DFT results

Task: estimate the r2SCAN+D3(BJ)+SOC result for SnPt$_2$Se$_6$ (space group P-3m1).
Answer: calculated band gap 0.00 eV

Q: What does MN12-SX give for KBa$_2$BiO$_5$ (space group Immm) ((010) biaxial strain, ε$_∥$ = -3%, ε$_⊥$ = 0)?
A: The calculated smallest direct gap is 3.432 eV.

Q: What does DFT-PBEsol give for Ti2NP (space group R3m)?
A: The bulk modulus is 212 GPa.

Task: estimate the GAM result for CsCo2P2 (space group I4/mmm) (-1.6% uniaxial strain along [001]).
Answer: density of states within about 0.2 eV of the Fermi level 0.663 states/eV per atom, energy relative to the unstrained cell 1.297 meV/atom and uniaxial stress, positive in tension -1.116 GPa

Task: estimate the DFT (LDA) result for PbGe$_3$Si$_6$ (space group Imm2).
Answer: lowest optical phonon at the zone centre (negative if imaginary) 44.50 cm⁻¹

Q: What does DFT-PBEsol give for SrCaSc$_2$P$_2$O$_2$ (space group Pm)?
A: The formation energy is -2.12 eV per atom.

Task: estimate the DFT-HSE06 result for ZrMnAu$_4$ (space group C2/m).
Answer: bulk modulus 134 GPa

Q: What does DFT-PBEsol give for Fr$_3$LuF$_6$ (space group I4/m)?
A: The formation energy is -3.23 eV per atom.

Q: What does DFT-PBEsol give for BaSr$_2$MgSi$_2$O$_8$ (space group P-3m1) (remark: without LO-TO splitting)?
A: The highest zone-center phonon is 992 cm⁻¹.

Q: What does DFT-PBEsol give for Ga$_2$Al$_2$N$_3$As (space group P3m1) ((0001) biaxial strain, ε$_∥$ = +3%, ε$_⊥$ = 0) (remark: without LO-TO splitting)?
A: The highest zone-center phonon is 649 cm⁻¹.

Task: estimate the DFT-HSE06 result for HfZr2 (space group P6/mmm) (-0.5% biaxial strain in the (0001) plane).
Answer: lowest optical phonon at the zone centre (negative if imaginary) 107.9 cm⁻¹

Task: estimate the revPBE0 result for RuAsP (space group Pmn21) (+1% biaxial strain in the (001) plane).
Answer: calculated band gap 1.66 eV
When unstrained RuAsP (phase not stated) is measured, the band gap is 0.8 eV.

Q: What does DFT-HSE06 give for ScHf$_3$Ti$_2$ (space group Amm2)?
A: The volume is 21.1 Å³ per atom.

Task: estimate the DFT-r2SCAN result for BaPbBO$_3$Br (space group P3) (remark: doubtful).
Answer: electron effective mass 1.31 electron masses

Q: What does DFT-r2SCAN give for YZr2N3 (space group I4/mmm) (+1% biaxial strain in the (001) plane, other dimensions held)?
A: The lowest optical phonon at the zone centre (negative if imaginary) is 174.9 cm⁻¹.

Q: What does DFT-HSE06 give for Ta$_3$Se (space group Pm-3n)?
A: The lowest optical phonon at the zone centre (negative if imaginary) is 78.23 cm⁻¹.

Task: estimate the DFT-HSE06 result for face-centered cubic Ir ((111) plane strained biaxially by +1.6%).
Answer: density of states within about 0.2 eV of the Fermi level 0.743 states/eV per atom and mean Fermi velocity 9.269 10⁵ m/s

Task: estimate the DFT-PBEsol result for Ba2BiTaO6 (space group R-3) (at 15 GPa).
Answer: static dielectric constant 42.0

Q: What does mTASK give for Li$_2$GeSe$_2$Te (space group Imm2) ((001) plane strained biaxially by +3%)?
A: The calculated smallest direct gap is 1.891 eV.

Task: estimate the DFT-r2SCAN result for Ga3AlP2As2 (space group P3m1) (+1.6% uniaxial strain along [1-100]).
Answer: calculated smallest direct gap 1.286 eV

Q: What does r2SCAN+D3(BJ) give for Re$_3$S$_3$Se$_2$Te (space group Cm)?
A: The volume is 19.9 Å³ per atom.

Task: estimate the DFT-HSE06 result for Y$_2$PtCu (space group P4/mmm) (remark: without LO-TO splitting).
Answer: highest zone-center phonon 177 cm⁻¹

Q: What does DFT-PBEsol give for LuAgF4 (space group P4/mmm)?
A: The shear modulus (Hill average) is 30.85 GPa, the Young's modulus (Hill average) is 83.22 GPa, the elastic constant C11 is 159.2 GPa, the elastic constant C12 is 80.58 GPa and the elastic constant C13 is 55.79 GPa.

Q: What does DFT-HSE06 give for PbBiO$_2$F (space group P2$_1$/m) (ε = +1.5% along [001], all other strain components zero)?
A: The calculated band gap is 3.27 eV.